Within DD-r²SCANH, AlF3 (Fd-3m) is found to have a smallest vertical gap relative to the band gap E_g, both from DD-r2SCANH of 0.43 eV.
silicon ditelluride (Fdd2, #43) was studied in HSE06, where its cell volume per atom equals 40 Å^3/atom.
the Sn₄Pd₄Na (0 0 1) surface (I4/m, #87) was studied in r2SCAN, where its surface energy γ equals 0.6 J/m².
In3O4 (Fd-3m) was studied in r2SCAN, where its smallest eigenvalue of the plasma frequency tensor equals 3.08 eV, its ratio of the two largest principal plasma energies (smaller/larger) equals 1, its α_sol (flat surface) equals 67 %, its T_vis (daylight, 10 nm thick film) equals 90 %, its localized surface plasmon resonance quality factor −ε_1/ε_2 at 633 nm equals 0.26 and its reflectivity at 633 nm equals 26 %.
Sn₃PbSe₄ (P2₁/m, #11) was studied in r²SCAN+rVV10, where its modulus of rigidity equals 18 GPa and its E-modulus equals 46 GPa.
Pr2BC2 (C2/m) was studied in r2SCAN, where its ΔH_f equals -0.4 eV per atom.
Sn₂LiN₃ (Cmc2₁, #36) was studied in r2SCAN, where its theoretical Kane energy at the minimum direct band gap equals 4.19 eV and its theoretical offset of the absorption edge above E_g equals 0.05 eV.
BaSb₂ (P2₁/m, #11) was studied in r²SCAN+rVV10, where its net magnetic moment μ equals 0.0 μ_B/atom.
Within r²SCAN+U, SnNiLi₂O₄ (P2/m, #10) is found to have a net magnetic moment μ of 0.0 μ_B/atom.
Within r²SCAN0, of the electrons alone, at long wavelengths, Ba2HgF6 (P-3m1) is found to have a birefringence of 0.006 and a RI of 1.582.
Within DD-r²SCANH with spin-orbit coupling, Cs3KRe2N6 (Aem2) is found to have a theoretical band-gap energy of 3.0 eV.
W₂KSbO₈ (P1, #1) was studied in r2SCAN, where its cell volume per atom equals 16 Å^3/atom.
The (20-1) surface of Ba2RhCd (P21/m) was studied in r2SCAN, where its surface energy γ equals 0.4 J/m².
Within HSE06, OsRuNaKO₆ (R3̄, #148) is found to have a theoretical band-gap energy of 1.3 eV.
Within r2SCAN, the Co₆MgSi₆ (112̄2) surface (P6/mmm, #191) (non-spin-polarized) is found to have a vacuum work function of 4.4 eV.
CuAgSb₂Se₄ (C2/c, #15) was studied in r2SCAN, where its net magnetic moment μ equals 0.0 μ_B/atom.
Within r2SCAN, the CuNi₃Co₃Si₁₄ (0001) surface (R3, #146) (non-spin-polarized) is found to have a surface energy γ of 1.3 J/m².
Within r2SCAN, Ga₂Cu₂Nd (I4/mmm, #139) is found to have a ρ(300 K) for 8 nm × 8 nm wire from r2SCAN of 26.6 μΩ cm.
Li2MgHfNb2W3O18 (P3) was studied in r2SCAN, where its modulus of rigidity equals 57 GPa and its E-modulus equals 145 GPa.
alpha-stannous sulfide (Pnma, #62) (carriers: electrons) was studied in a model fitted to full electron-phonon transport (PBEsol, on bands fitted to HSE06's, with spin-orbit coupling), where its n-type PF_max (averaged over directions, model fitted to full electron-phonon matrix elements) equals 6.9 μW/(cm K²).
Within r2SCAN, the (001) surface of Ag3Ge15O26 (Pm) is found to have a surface energy γ of 0.2 J/m².
Within r2SCAN, CoFe3IrS13 (P21) is found to have a bulk modulus B_0 of 59 GPa.
Within a fit to the RPA's screening (on r²SCAN's bands), boric oxide (Cc, #9) is found to have a screening wavenumber of 1.60 Å⁻¹.
Within r²SCAN+rVV10, InGe₂Te (P3̄m1, #164) is found to have a bulk modulus B_0 of 34 GPa.